Simulation summary

Na<sub>4</sub>BiIn<sub>3</sub>S<sub>8</sub> (space group R-3m) by DFT-r2SCAN => electrons per atom (filled shells, Bi 6s) 2.0, band centre from the valence band top (filled shells, Bi 6s) -9.41 eV, electrons per atom (filled shells, Bi 6p) 2.1, electrons per atom (filled shells, In 5s) 0.9, band centre from the valence band top (filled shells, In 5s) -5.97 eV, electrons per atom (filled shells, In 5p) 1.5
Zr8Fe2Ni (space group C2/m) by DFT-r2SCAN => mean Bader charge (Zr) 0.76 e, mean Bader charge (Fe) -2.05 e, mean Bader charge (Ni) -1.95 e
PdGe<sub>4</sub> (space group Ccce) by DFT-r2SCAN => quadrupole coupling size (Ge) 9.85 MHz, highest NQR line (Ge) 1.60 MHz
YCu12 (space group I4/mmm) by DFT-r2SCAN => mean Bader basin volume (Y) 14.6 Å³, mean Bader basin volume (Cu) 12.8 Å³
SrCa2Au6 (space group Immm) by DFT-r2SCAN => resistivity times mean free path along worst axis 24.9 ×10⁻¹⁶ Ω m²
C<sub>12</sub>H<sub>12</sub>CdO<sub>6</sub> (space group C2/c) by r2SCAN+rVV10 => electron effective mass 5.40 electron masses
GdHS (space group P-6m2) by DFT-r2SCAN => largest spin moment within a sphere 6.84 μB
KCa2Nb3O10 (space group P21/m) by DFT-r2SCAN => electron mass (along b) 0.38 m_e, electron mass (along a) 0.39 m_e